DFT results

HSE06 at r2SCAN's lattice gives the Va_As-B_Ga associate in GaAs (charge +3, C3v symmetry, local vibrational mode: the highest of 2, 2-fold degenerate) a harmonic frequency calculated in the 64-atom host supercell with one k-point of 631 cm⁻¹.

HSE06 ΔSCF on r2SCAN geometries predicts that an In atom (with a share of the trapped electrons; neighbours O at 2.03, 2.14 and 2.19 Å; nearest metal Ga at 2.53 Å; 3.4 Å from the defect) at interstitial H (charge -1; as a hydroxyl; nearest metals Ga at 2.5 Å, Ga at 2.7 Å, In at 2.7 Å, In at 2.7 Å and Zn at 2.8 Å) in amorphous mixed oxide of indium, gallium and zinc in the atomic proportions 1:4:1 (remark: not checked against measurements; a learned potential made the glass; metals trap two of the electrons, and in HSE06 such forms are almost never as stable as charge +1; includes a lasting rearrangement of the glass; without the cell's charged background, about 0.2 eV higher per unit of positive charge) has an In 3d core-level binding energy shift relative to the In average in the defect-free film of -0.28 eV.

r2SCAN ΔSCF on r2SCAN+rVV10 geometries predicts that a surface Cu atom (bonded to 9 Cu, and to O of the adsorbate; 0.1 Å above the adsorbate-free surface's top heavy atom) beside intact adsorbed 2,2,6,6-tetramethyl-3,5-heptanedione (enol) on clean (111) surface of copper (adsorption density 0.67 nm⁻²) (remark: its lab check passed, but had no case like this) has an E_B(Cu 2p3/2) (E_F = 0, calibrated to one experimental line) of 932.47 eV, a Cu 2p3/2 chemical shift referenced to the substrate's own Cu 2p3/2 line of -0.33 eV, a Cu 2p3/2 initial-state shift vs. the substrate line of -0.44 eV and a relaxation contribution to the Cu 2p3/2 chemical shift with respect to the substrate peak of 0.11 eV.

r2SCAN on r2SCAN+rVV10 geometries gives a C atom (in C9H9O3Ru; bonded to 2 H, C and Ru; C-C 1.44 Å, C-Ru 2.21 Å) of the adsorbed product of the step Ru(dmbd)(CO)3 → C9H9O3Ru* + H* (Ru(dmbd)(CO)3 dissociates at a C-H bond of one of the diene's methyls; dmbd = 2,3-dimethylbutadiene) on Pt(111) slab with a p(2×2) array of O adatoms in threefold fcc positions (¼ monolayer) (adsorption density 0.94 nm⁻²) (remark: the program warned about the relaxation's electronic state; the product may have lower forms) a C Bader charge (ground state) of -0.15 e, a QTAIM charge of C in the presence of the core hole, including the hole's charge of -1.18 e and a number of electrons gained by the adsorbate on core-hole formation from Bader analysis, which overestimates the charge transfer of 0.78.